Calculated properties

Mo(100)/hexagonal GaN(10-10)
functional: r2SCAN+rVV10
minimum distance across the interface d_min: 2.08 Å
interface dipole potential step ΔV: -0.610 eV

Pd(100)/Bi2MoO6(100)
functional: r2SCAN+rVV10
minimum distance across the interface d_min: 2.06 Å
interface dipole potential step ΔV: 0.0739 eV

Nb2AlC(0001)/Mg4Ta2O9(0001)
functional: r2SCAN+rVV10
minimum distance across the interface d_min: 2.16 Å
interface dipole potential step ΔV: 3.62 eV

TiAl3(001)/Cu3NbS4(100)
functional: r2SCAN+rVV10
minimum distance across the interface d_min: 2.48 Å
interface dipole potential step ΔV: -0.640 eV

V(100)/Mg2NF(001)
functional: r2SCAN+rVV10
minimum distance across the interface d_min: 1.99 Å
interface dipole potential step ΔV: 2.25 eV

Bi(01-12)/Ba5Nb4O15(0001)
functional: r2SCAN+rVV10
minimum distance across the interface d_min: 3.42 Å
interface dipole potential step ΔV: 0.821 eV

Pt(111)/La2SiO5(010), lattice match 2
functional: r2SCAN+rVV10
minimum distance across the interface d_min: 2.03 Å
interface dipole potential step ΔV: 1.07 eV

MgPd(100)/Zn2SiO4(11-20)
functional: r2SCAN+rVV10
minimum distance across the interface d_min: 1.91 Å
interface dipole potential step ΔV: -2.30 eV

Im-3m Fe(111) on I222 Ag2BaSnS4(010)
functional: r2SCAN+rVV10
minimum distance across the interface d_min: 2.28 Å
interface dipole potential step ΔV: -0.909 eV

Ir(111)/ZnSiO3(100)
functional: r2SCAN+rVV10
minimum distance across the interface d_min: 2.16 Å

Mg(10-10)/YFeO3(110)
functional: r2SCAN+rVV10
minimum distance across the interface d_min: 1.95 Å
interface dipole potential step ΔV: 0.672 eV

YOF(0001)/Si(111)
functional: r2SCAN+rVV10
minimum distance across the interface d_min: 3.34 Å